DFT results

[HSE06] O2 Ta3 (Aem2, orthorhombic): formation enthalpy = -1.60 eV atom⁻¹
[r2SCAN] Ti2Nb5Mo4 (C2/m): formation enthalpy = -0.07 eV atom⁻¹
[r2SCAN+rVV10] Bi6 La5 Sr1 (C2/m, monoclinic): formation enthalpy = -1.23 eV atom⁻¹
[r2SCAN] Bi1 Br1 O2 Pb1 (I4mm, tetragonal): formation enthalpy = -1.33 eV atom⁻¹